Simulation summary

Formula  System  Method  Remark  ω_max(Γ) [1/cm]  measured
β-BeO  ε_biax = +1% in the (001) plane  Tersoff (force field)  without LO-TO splitting  1261  unstrained BeO (bromellite, P63mc): highest zone-centre phonon 1097 cm⁻¹ (Raman)